Simulation summary

RhIr7 (Fm-3m); BLYP; density of electronic states g(E) within roughly 0.2 eV on either side of the Fermi level: 1.139 states/eV per atom; Hill-averaged shear modulus GH: 172.2 GPa; VRH Young's modulus: 429.4 GPa; C11: 474.4 GPa; C12: 187.4 GPa; C44: 194.5 GPa